First-principles data

Task: estimate the HSE result for BiInNa2 (Fm-3m).
Answer: theoretical Eg 0.00 eV